Computed values

[r²SCAN+U] orthorhombic Bi2CuIrO8 (space group Cmmm): per-atom electron population of the occupied Ir(5d) states = 6.4, barycentre of the filled part of the Ir 5d band referenced to the Fermi energy = -4.29 eV, per-atom electron population of the occupied O(2p) states = 4.9, barycentre of the filled part of the O 2p band referenced to the Fermi energy = -3.85 eV
[r²SCAN+U] KCr(C2O4)2·2H2O (space group C2/m): per-atom electron population of the occupied C(2p) states = 1.9, DOS-weighted average of E − E_VBM over occupied C 2p states = -6.50 eV, per-atom electron population of the occupied O(2p) states = 4.8, DOS-weighted average of E − E_VBM over occupied O 2p states = -3.86 eV
[r2SCAN] orthorhombic Hf5Zr5Ga6 (space group Amm2): per-atom electron population of the occupied Hf(5d) states = 3.0, barycentre of the filled part of the Hf 5d band referenced to the Fermi energy = -1.71 eV, per-atom electron population of the occupied Zr(4d) states = 2.9, barycentre of the filled part of the Zr 4d band referenced to the Fermi energy = -1.29 eV, per-atom electron population of the occupied Ga(4s) states = 1.1, barycentre of the filled part of the Ga 4s band referenced to the Fermi energy = -6.41 eV
[r2SCAN] monoclinic KAcW2O8 (space group C2/m): per-atom electron population of the occupied W(5d) states = 3.1, DOS-weighted average of E − E_VBM over occupied W 5d states = -3.78 eV, per-atom electron population of the occupied O(2p) states = 4.8, DOS-weighted average of E − E_VBM over occupied O 2p states = -2.04 eV
[r2SCAN] hexagonal TiCuSn (space group P6_3mc): per-atom electron population of the occupied Ti(3d) states = 3.0, barycentre of the filled part of the Ti 3d band referenced to the Fermi energy = -1.76 eV, per-atom electron population of the occupied Cu(3d) states = 9.7, barycentre of the filled part of the Cu 3d band referenced to the Fermi energy = -3.85 eV, per-atom electron population of the occupied Sn(5s) states = 1.4, barycentre of the filled part of the Sn 5s band referenced to the Fermi energy = -8.59 eV
[r2SCAN] tetragonal Ba2Pt4CuGa3 (space group P-4m2): per-atom electron population of the occupied Ga(4s) states = 1.4, barycentre of the filled part of the Ga 4s band referenced to the Fermi energy = -6.58 eV, per-atom electron population of the occupied Ga(4p) states = 2.3, barycentre of the filled part of the Ga 4p band referenced to the Fermi energy = -3.35 eV
[r²SCAN+U] tetragonal CuNiFeF6 (space group P4_2nm): per-atom electron population of the occupied F(2p) states = 5.7, DOS-weighted average of E − E_VBM over occupied F 2p states = -5.46 eV
[r²SCAN+rVV10] C12H8ClN3OS (space group P-1): per-atom electron population of the occupied C(2p) states = 2.6, DOS-weighted average of E − E_VBM over occupied C 2p states = -5.47 eV, per-atom electron population of the occupied H(1s) states = 0.6, DOS-weighted average of E − E_VBM over occupied H 1s states = -6.81 eV, per-atom electron population of the occupied O(2p) states = 4.1, DOS-weighted average of E − E_VBM over occupied O 2p states = -5.96 eV
[r2SCAN] tetragonal Pd2TeO6 (space group P4_2/mnm): per-atom electron population of the occupied O(2p) states = 4.9, barycentre of the filled part of the O 2p band referenced to the Fermi energy = -4.76 eV
[r2SCAN] SrPtP (space group P213): per-atom electron population of the occupied Pt(5d) states = 9.1, barycentre of the filled part of the Pt 5d band referenced to the Fermi energy = -3.94 eV, per-atom electron population of the occupied P(3p) states = 4.1, barycentre of the filled part of the P 3p band referenced to the Fermi energy = -4.05 eV
[r²SCAN+rVV10] NaBi2USe6 (space group R3): per-atom electron population of the occupied Bi(6s) states = 1.9, DOS-weighted average of E − E_VBM over occupied Bi 6s states = -10.20 eV, per-atom electron population of the occupied Bi(6p) states = 2.2, per-atom electron population of the occupied U(6d) states = 2.6, per-atom electron population of the occupied U(5f) states = 2.8, DOS-weighted average of E − E_VBM over occupied U 5f states = -0.74 eV
[r2SCAN] monoclinic Sr3Ce2HfN6 (space group C2/m): per-atom electron population of the occupied Ce(5d) states = 1.7, DOS-weighted average of E − E_VBM over occupied Ce 5d states = -1.98 eV, per-atom electron population of the occupied Ce(4f) states = 1.0, DOS-weighted average of E − E_VBM over occupied Ce 4f states = -0.75 eV, per-atom electron population of the occupied Hf(5d) states = 2.1, DOS-weighted average of E − E_VBM over occupied Hf 5d states = -1.99 eV
[r2SCAN] TeOF2 (space group P21): per-atom electron population of the occupied Te(5s) states = 1.5, DOS-weighted average of E − E_VBM over occupied Te 5s states = -7.42 eV, per-atom electron population of the occupied Te(5p) states = 1.6, DOS-weighted average of E − E_VBM over occupied Te 5p states = -4.12 eV, per-atom electron population of the occupied O(2p) states = 5.0, DOS-weighted average of E − E_VBM over occupied O 2p states = -2.55 eV
[r²SCAN+rVV10] rhombohedral Ag5I4Cl (space group R3m): per-atom electron population of the occupied Ag(4d) states = 9.9, DOS-weighted average of E − E_VBM over occupied Ag 4d states = -3.06 eV, per-atom electron population of the occupied I(5p) states = 5.5, DOS-weighted average of E − E_VBM over occupied I 5p states = -2.71 eV, per-atom electron population of the occupied Cl(3p) states = 5.6, DOS-weighted average of E − E_VBM over occupied Cl 3p states = -3.73 eV
[r²SCAN+rVV10] triclinic C7H13NO2 (space group P-1): per-atom electron population of the occupied N(2p) states = 4.0, DOS-weighted average of E − E_VBM over occupied N 2p states = -6.83 eV
[r2SCAN] trigonal K3TmV2O8 (space group P-3m1): per-atom electron population of the occupied K(3p) states = 6.0, DOS-weighted average of E − E_VBM over occupied K 3p states = -11.37 eV, per-atom electron population of the occupied Tm(5d) states = 1.2, DOS-weighted average of E − E_VBM over occupied Tm 5d states = -2.58 eV, per-atom electron population of the occupied V(3d) states = 3.0, DOS-weighted average of E − E_VBM over occupied V 3d states = -2.78 eV
[r2SCAN] tetragonal Ba2SrGe2 (space group P4/mbm): per-atom electron population of the occupied Ba(5p) states = 6.0, barycentre of the filled part of the Ba 5p band referenced to the Fermi energy = -13.71 eV, per-atom electron population of the occupied Ge(4s) states = 1.7, barycentre of the filled part of the Ge 4s band referenced to the Fermi energy = -7.45 eV, per-atom electron population of the occupied Ge(4p) states = 3.8, barycentre of the filled part of the Ge 4p band referenced to the Fermi energy = -1.23 eV
[r²SCAN+rVV10] trigonal RbPbYCl6 (space group P-31c): per-atom electron population of the occupied Rb(4p) states = 6.0, DOS-weighted average of E − E_VBM over occupied Rb 4p states = -8.61 eV, per-atom electron population of the occupied Pb(6s) states = 2.0, DOS-weighted average of E − E_VBM over occupied Pb 6s states = -5.46 eV, per-atom electron population of the occupied Pb(6p) states = 1.2, per-atom electron population of the occupied Y(4d) states = 1.6
[r²SCAN+rVV10] monoclinic C14H15BrO (space group P2_1): per-atom electron population of the occupied Br(4p) states = 5.0, DOS-weighted average of E − E_VBM over occupied Br 4p states = -2.14 eV
[r2SCAN] orthorhombic BiCu3S4 (space group Pmn2_1): per-atom electron population of the occupied Bi(6s) states = 1.9, barycentre of the filled part of the Bi 6s band referenced to the Fermi energy = -10.86 eV, per-atom electron population of the occupied Bi(6p) states = 2.3, per-atom electron population of the occupied Cu(3d) states = 9.6, barycentre of the filled part of the Cu 3d band referenced to the Fermi energy = -2.44 eV, per-atom electron population of the occupied S(3p) states = 4.8
[r²SCAN+rVV10] monoclinic Tl2CrNp2S6 (space group C2/m): per-atom electron population of the occupied Tl(6s) states = 1.9, per-atom electron population of the occupied Tl(6p) states = 0.9, per-atom electron population of the occupied Cr(3d) states = 4.6, per-atom electron population of the occupied Np(6d) states = 2.1, per-atom electron population of the occupied Np(5f) states = 4.0, per-atom electron population of the occupied S(3p) states = 4.5
[r²SCAN+rVV10] RuBrCl5 (space group C2/c): per-atom electron population of the occupied Ru(4d) states = 6.3, DOS-weighted average of E − E_VBM over occupied Ru 4d states = -3.08 eV, per-atom electron population of the occupied Br(4p) states = 4.9, DOS-weighted average of E − E_VBM over occupied Br 4p states = -2.04 eV, per-atom electron population of the occupied Cl(3p) states = 5.2, DOS-weighted average of E − E_VBM over occupied Cl 3p states = -2.77 eV
[r2SCAN] orthorhombic LaTi4N6 (space group Cmcm): per-atom electron population of the occupied N(2p) states = 4.1, barycentre of the filled part of the N 2p band referenced to the Fermi energy = -4.16 eV
[r²SCAN+U] monoclinic BaCr2Nb2O11 (space group C2): per-atom electron population of the occupied Ba(5p) states = 5.9, DOS-weighted average of E − E_VBM over occupied Ba 5p states = -12.02 eV, per-atom electron population of the occupied Cr(3d) states = 3.9, DOS-weighted average of E − E_VBM over occupied Cr 3d states = -4.85 eV, per-atom electron population of the occupied Nb(4d) states = 2.5, DOS-weighted average of E − E_VBM over occupied Nb 4d states = -5.29 eV